DFT results

According to r2SCAN, InBP2 in P-4m2 (remark: doubtful: it includes the strain energy of another functional's geometry) has an energy of mixing from InP and BP in the F-43m structure of 406.8 meV/atom.